non-crystalline 79.3SnO2-14.9In2O3-5.7ZnO (mol%); r²SCAN+rVV10 (remark: a learned potential made the glass); density ρ: 6.621 g/cm3; E: 113 GPa; average cation coordination number: 5.78; average bond length: 2.092 Å; per-atom formation energy: -1.75 eV per atom
non-crystalline Sb20Te70Se10; r²SCAN+rVV10 (remark: a learned potential made the glass); density ρ: 5.786 g/cm3; E: 20.3 GPa; CN_avg: 2.48; average bond length: 2.844 Å; per-atom formation energy: 0.0359 eV per atom
non-crystalline 66.7ZnO-19.3In2O3-14Ga2O3 (mol%); r²SCAN+rVV10 (remark: a learned potential made the glass); density ρ: 5.897 g/cm3; E: 98.0 GPa; average cation coordination number: 4.61; average bond length: 2.023 Å; per-atom formation energy: -1.72 eV per atom
non-crystalline Al0.58Hf0.27Si0.15O0.684N0.684; r²SCAN+rVV10 (remark: a learned potential made the glass); density ρ: 5.280 g/cm3; E: 174 GPa; average cation coordination number: 4.67; average bond length: 1.927 Å; per-atom formation energy: -2.29 eV per atom
a-Co75Si15Nb10; r2SCAN (remark: a learned potential made the glass); density ρ: 8.248 g/cm3; CN_avg: 12.4; average bond length: 2.551 Å; per-atom formation energy: -0.0550 eV per atom
amorphous Sb18Se53S29; r²SCAN+rVV10 (remark: a learned potential made the glass); density ρ: 4.140 g/cm3; E: 14.1 GPa; average bond length: 2.434 Å; per-atom formation energy: -0.00893 eV per atom
non-crystalline 87SiO2-7TiO2-6MgO (mol%); a learned potential; density ρ: 2.248 g/cm3; atom density: 66.03 atoms/nm³; average cation coordination number: 4.048
non-crystalline As27Si11Ge5Te46.7Se10.3; a learned potential; density ρ: 4.757 g/cm3; atom density: 30.26 atoms/nm³; ⟨CN⟩: 2.649